At the CCSD(T)//ωB97X-D3(BJ) level, the gas-phase ion-pair dissociation e⁻ + AsHI → AsH⁺ + I⁻ + e⁻ (remark: not checked against measurements) shows a thermochemical reaction threshold ΔE(0 K) of 8.55 eV.
According to r2SCAN-D4//ωB97X-D3(BJ), the gas-phase dissociative electron attachment e⁻ + Ti(C5Me5)(OMe)2 → Ti(OMe)2 + C5Me5⁻ (remark: not checked against measurements) has a thermochemical reaction threshold ΔE(0 K) of 2.63 eV.
According to CCSD(T)//ωB97X-D3(BJ), the gas-phase ion-pair formation e⁻ + CoMe(CO) → Co(CO)⁺ + CH3⁻ + e⁻ (remark: not checked against measurements) has a thermochemical reaction threshold ΔE(0 K) of 9.70 eV.
According to B2GP-PLYP-D3(BJ)//ωB97X-D3(BJ), the gas-phase dissociative ionization e⁻ + 4-MeC6H4NH2 → C7H7 (SMILES Cc1cc[c]cc1) + NH2⁺ + 2 e⁻ (parent molecule: 4-methylaniline) (remark: this method's mean absolute error is over its lab check's limit) has a thermochemical reaction threshold ΔE(0 K) of 15.52 eV.